Q: What does detailed balance with unit sticking on r²SCAN+rVV10//rev-vdW-DF2 give for O2 adsorbed on the Co/Si-terminated CoSi2(110) surface (remark: the same calculation in rev-vdW-DF2 missed its lab check on binding energies)?
A: The log₁₀ of the desorption rate coefficient in s⁻¹ at 200 °C is -16.3, the log₁₀ of the desorption rate coefficient in s⁻¹ at 300 °C is -10.7 and the log₁₀ of the desorption rate coefficient in s⁻¹ at 400 °C is -6.7.

Task: estimate the ωB97M-V//ωB97X-D3(BJ) result for the production of OH⁻ plus C(OH) by dissociative attachment of a free electron to vapor-phase C(OH)2 (remark: not checked against measurements).
Answer: thermochemical threshold Eth(0 K) 3.00 eV

Task: estimate the PBEsol (partly with r²SCAN force constants) + T-matrix and Boltzmann transport result for W incorporated on the Al sublattice (W_Al) in AlN (1 × 10^20 defects per cm^3, each with charge +1 and 2 unpaired electrons, no scattering by free carriers, mean over crystal directions) (remark: the same calculation in r2SCAN missed its lab check on dopants that give free carriers; the defect's scattering is probably a little low; leaves out scattering by the defect's spin or reorientation).
Answer: LTC at 300 K with the defect modelled solely by changes in interatomic force constants 191 W/m-K

Task: estimate the LC-ωPBE-D3(BJ)/SMD//B3LYP-D4 result for the aqueous cleavage of the Si-Si bond of Si(SiH3)2F-SiH3 (a cluster model of silicon) by water (3 further explicit waters, in pure water, associative path) (remark: this method missed its lab check).
Answer: Gibbs free energy barrier at 25 °C (largest rise from the reactants or any preceding minimum) 113.8 kJ mol⁻¹ and log10 of the pseudo-first-order Eyring rate constant per bond in s⁻¹ at 25 °C in pure water -7.1